First-principles data

[r2SCAN+SOC] trigonal Br6Cs2Ta(0001) slab (#164), 6.3 Å thick film: surface energy = 0.1 J/m²
[HSE06] Ca2W2N5 (C2/m), (001) surface, 22.8 Å film (remark: doubtful: it includes the strain energy of another functional's geometry): surface energy = 0.8 J/m²